Simulation summary

We ran DFT (PBEsol) on tetragonal HfZrAuZn [P4mm, no. 99] and found that its elastic stiffness coefficient c13 is 131.6 GPa, its elastic stiffness coefficient c33 is 148.0 GPa, its elastic stiffness coefficient c44 is 60.75 GPa, its direction-averaged Drude plasma frequency is 3.498 eV, its free-carrier plasma energy in the ab plane is 3.736 eV and its unscreened plasma frequency along c is 2.964 eV.
We ran DFT (PBEsol) on trigonal Na6OSe2 [P-3m1, no. 164] and found that its elastic stiffness coefficient c13 is 20.54 GPa, its elastic stiffness coefficient c33 is 51.55 GPa, its elastic stiffness coefficient c44 is 22.05 GPa, its νH is 0.236, its vL (polycrystal) is 4.436 km s⁻¹ and its polycrystalline shear wave velocity is 2.608 km s⁻¹.
When TlAu2Sb [R-3m] is calculated with DFT (PBEsol), the elastic stiffness coefficient c13 is 63.47 GPa, the elastic stiffness coefficient c33 is 67.36 GPa, the elastic stiffness coefficient c44 is 25.10 GPa, the νH is 0.421, the vL (polycrystal) is 2.550 km s⁻¹ and the polycrystalline shear wave velocity is 0.940 km s⁻¹.
When trigonal BaCe2Se3 [P-3m1, no. 164] is calculated with DFT (PBEsol), the elastic stiffness coefficient c13 is 46.77 GPa, the elastic stiffness coefficient c33 is 91.97 GPa, the elastic stiffness coefficient c44 is 56.37 GPa, the maximum site-projected spin moment is 0.828 Bohr magnetons, the νH is 0.259 and the vL (polycrystal) is 4.017 km s⁻¹.